First-principles data

| Compound | Space group | Method | Exfoliation energy [meV/Å²] |
|---|---|---|---|
| LiH5C3O4 | P21/c | r2SCAN+rVV10 | 11.83 |